Crystal; Case; Functional; Remark; Quadrupole coupling C_Q of ⁶⁷Zn [MHz]; Field-gradient asymmetry η
InGaZnO₄ quenched into the amorphous state at 270 K ps⁻¹; "Zn atom (bonded to 3 O; to 4 O without the defect; 2.15 Å from the defect) at an O vacancy holding one H (charge -1; as H on metal; the missing O was bonded to 2 In and 1 Ga; nearest metals Zn at 1.5 Å, In at 1.9 Å, Zn at 2.1 Å, Zn at 2.6 Å and Ga at 3.0 Å)"; r²SCAN; "such values missed their lab check; a learned potential made the glass; metals trap two of the electrons, and in HSE06 such forms are almost never as stable as charge +1; includes a lasting rearrangement of the glass; the sign means little, as η is near 1"; 46.1; 0.97